{"formula": "Sc2RuPd", "sg": "P4/mmm", "case": "on the lattice of Sc2RuNi", "xc": "DFT (PBEsol)", "remark": "doubtful: differences from other cells or methods may come from unequal k-meshes, smearings or other settings; without LO-TO splitting", "maximum zone-center phonon frequency (no LO-TO splitting) [cm-1]": 353}
{"formula": "InGa2BAs4", "sg": "R3m", "case": "-2.4% biaxial strain in the (0001) plane, other dimensions held", "xc": "PET-MAD-S 1.6 (machine-learned potential)", "remark": "without LO-TO splitting", "maximum zone-center phonon frequency (no LO-TO splitting) [cm-1]": 638}
{"formula": "ZnBiI", "sg": "Cmcm", "case": "+1.6% uniaxial strain along [001]", "xc": "MACE-MPA-0+D3(BJ) (machine-learned potential)", "remark": "without LO-TO splitting", "maximum zone-center phonon frequency (no LO-TO splitting) [cm-1]": 170}
{"formula": "ZrInSeS", "sg": "R3m", "xc": "SevenNet-0 (machine-learned potential)", "remark": "without LO-TO splitting", "maximum zone-center phonon frequency (no LO-TO splitting) [cm-1]": 249}